Simulation summary

* SnGe5C2 (space group No. 160): r2SCAN meta-GGA density of states within about 0.2 eV of the Fermi energy 0.066 states/eV per atom
* Ga2CuNi (space group No. 119): DFT (PBEsol) density of states within about 0.2 eV of the Fermi energy 0.358 states/eV per atom, average vF 6.572 10⁵ m/s, Voigt–Reuss–Hill shear modulus 45.04 GPa, E_Hill 122.4 GPa, elastic constant C11 194.7 GPa, elastic constant C12 142.5 GPa